Simulation summary

amorphous SiO2 surface bearing 4.1 OH groups per nm², tetrakis(dimethylamido)hafnium adsorbed on a full inhibitor layer of tris(dimethylamino)(methyl)silane (bound by SiMe(NMe2)3 + H* → SiC5H15N2* + C2H7N; 1.4 per nm²), less one molecule per cell,, surface cell area 1.45 nm² by rev-vdW-DF2//r2SCAN+rVV10 (remark: not checked against measurements; one patch of a glass that a learned potential made; the slab has a lower form) => molecular adsorption energy, E(surface + molecule) − E(surface) − E(molecule) -1.13 eV
Ru(0001) (clean surface), MoCl5 adsorbed on a full inhibitor layer of aniline (bound by aniline → C6H6N* + ½ H2; 1.9 per nm²), less one molecule per cell,, surface cell area 1.57 nm² by r2SCAN+rVV10 (remark: not checked against measurements) => molecular adsorption energy, E(surface + molecule) − E(surface) − E(molecule) -6.19 eV
amorphous HfO2 surface bearing 6.7 OH groups per nm², (cyclopentadienyl)tris(dimethylamido)hafnium adsorbed on a full inhibitor layer of hexafluoroacetylacetone (enol) (bound by Hhfac + OH* → C5HO2F6* + H2O; 2.5 per nm²), less one molecule per cell,, surface cell area 1.19 nm² by optB88-vdW//r2SCAN+rVV10 (remark: not checked against measurements; one patch of a glass that a learned potential made; the reference layer relaxed to a lower form) => molecular adsorption energy, E(surface + molecule) − E(surface) − E(molecule) -1.32 eV
W(110) (clean surface), dicarbonyl(methylcyclopentadienyl)(nitrosyl)molybdenum adsorbed on a full inhibitor layer of acetic acid (bound by AcOH → C2H3O2* + ½ H2; 7.4 per nm²), surface cell area 1.48 nm² by optB88-vdW//r2SCAN+rVV10 (remark: not checked against measurements) => molecular adsorption energy, E(surface + molecule) − E(surface) − E(molecule) -0.65 eV
a-Si3N4 with 4.3 NH2/nm² and 4.3 NH/nm², RuO4 adsorbed on a full inhibitor layer of hexafluoroacetylacetone (enol) (bound by Hhfac + NH2* → C5HO2F6* + NH3; 1.7 per nm²), less one molecule per cell,, surface cell area 1.16 nm² by rev-vdW-DF2//r2SCAN+rVV10 (remark: not checked against measurements; one patch of a glass that a learned potential made; the slab has a lower form) => molecular adsorption energy, E(surface + molecule) − E(surface) − E(molecule) -0.64 eV
amorphous Al2O3 surface bearing 7.2 OH groups per nm², MoOF4 adsorbed, surface cell area 1.11 nm² by optB88-vdW//r2SCAN+rVV10 (remark: not checked against measurements; one patch of a glass that a learned potential made; the reference surface relaxed to a lower form; the slab has a lower form) => molecular adsorption energy, E(surface + molecule) − E(surface) − E(molecule) -1.94 eV
Mo(110) (clean surface), tetrakis(dimethylamido)zirconium adsorbed, surface cell area 1.12 nm² by rev-vdW-DF2//r2SCAN+rVV10 (remark: this method missed its lab check on desorption; crowded by its periodic images) => molecular adsorption energy, E(surface + molecule) − E(surface) − E(molecule) -3.40 eV
TiN (100), bare, tricarbonyl(cycloheptatriene)molybdenum adsorbed on a full inhibitor layer of butylphosphonic acid (bound by BuPO3H2 → PC4H10O3* + ½ H2; 5.6 per nm²), surface cell area 1.78 nm² by optB88-vdW//r2SCAN+rVV10 (remark: not checked against measurements) => molecular adsorption energy, E(surface + molecule) − E(surface) − E(molecule) -0.57 eV
bare Cu(111), tetrakis(dimethylamido)hafnium adsorbed on a full inhibitor layer of pivalic acid (bound by tBuCOOH → C5H9O2* + ½ H2; 3.4 per nm²), 1.48 nm² cell by optB88-vdW//r2SCAN+rVV10 (remark: not checked against measurements) => molecular adsorption energy, E(surface + molecule) − E(surface) − E(molecule) -0.80 eV
Si(100)-(2×1), with one H on each dimer atom, carrying the product of Si-H* + MoCl5 → Si-MoCl4* + HCl, H2 adsorbed, surface cell area 1.18 nm² by rev-vdW-DF2//r2SCAN+rVV10 (remark: not checked against measurements) => molecular adsorption energy, E(surface + molecule) − E(surface) − E(molecule) -0.03 eV